Computed values

We ran DFT-r2SCAN on SrCo4In2Ge4 (I-42m) and found that its average net Bader charge per Sr atom is 1.32 e, its average net Bader charge per Co atom is -0.33 e, its average net Bader charge per In atom is 0.42 e and its average net Bader charge per Ge atom is -0.21 e.
We ran DFT-r2SCAN on Co3Si (Pnma) and found that its average net Bader charge per Co atom is -0.14 e and its average net Bader charge per Si atom is 0.41 e.